DFT results

Sn₃In₃Ni₄ (space group P2/m) (1 + 1 superlattice) was studied in DFT (r2SCAN), where its mean distance from In to its 6 nearest neighbours equals 2.729 Å and its mean distance from Sn to its 6 nearest neighbours equals 2.730 Å.